Mg₂SnPbS₂Se₂ (space group Cm, No. 8), +2% uniaxial strain along [001]; r2SCAN; strain energy per atom: 1.581 meV/atom; stress along the uniaxial loading direction (positive for tension): 1.103 GPa
Ga₃NP₂ (space group Imm2, No. 44), +1.6% biaxial strain in the (001) plane, other dimensions held; MS-PBEl; strain energy per atom: 6.415 meV/atom; mean in-plane stress (negative in compression): 3.102 GPa
ZnGa₂GeN₄ (space group I4̄2m, No. 121), +4.5% biaxial strain in the (001) plane; r2SCAN; strain energy per atom: 32.64 meV/atom; mean in-plane stress (negative in compression): 9.782 GPa
sinoite (Si₂N₂O), -4.5% biaxial strain in the (010) plane; PET-OMAD-S (machine-learned potential); strain energy per atom: 44.97 meV/atom; mean in-plane stress (negative in compression): -13.52 GPa
CaIn₂O₄ (space group Fd3̄m, No. 227), -3.6% biaxial strain in the (001) plane; r2SCAN; strain energy per atom: 14.14 meV/atom; mean in-plane stress (negative in compression): -4.567 GPa
NaIn₂I₃ (space group Immm, No. 71), -4.5% biaxial strain in the (010) plane; PBEsol; strain energy per atom: 27.96 meV/atom; mean in-plane stress (negative in compression): -2.998 GPa
wurtzite Si₀.₅Ge₀.₅, +3.6% shear strain between [11-20] and [0001]; Tersoff (force field); strain energy per atom: 4.399 meV/atom; shear stress component: 1.830 GPa
ordered Mg₀.₂Cd₀.₄Zn₀.₄O (space group R3m, No. 160), -1% biaxial strain in the (10-10) plane; SevenNet-0+D3(BJ) (machine-learned potential); strain energy per atom: 1.263 meV/atom; mean in-plane stress (negative in compression): -1.451 GPa
ScRuCo₂C (space group P4/mmm, No. 123), -2% biaxial strain in the (001) plane; HSE06 (remark: doubtful); strain energy per atom: 12.86 meV/atom; mean in-plane stress (negative in compression): -9.198 GPa
cubic perovskite CsYbCl₃, +1.6% uniaxial strain along [110]; r2SCAN; strain energy per atom: 0.876 meV/atom; stress along the uniaxial loading direction (positive for tension): 0.549 GPa
ordered Ga₀.₅Al₀.₅BP₂ (space group Amm2, No. 38), -3% biaxial strain in the (001) plane, other dimensions held; vdW-DF2; strain energy per atom: 22.93 meV/atom; mean in-plane stress (negative in compression): -7.725 GPa
GaAl2N3 (space group P4/nmm), +2.4% biaxial strain in the (110) plane, other dimensions held; PBEsol; strain energy per atom: 16.21 meV/atom; mean in-plane stress (negative in compression): 11.86 GPa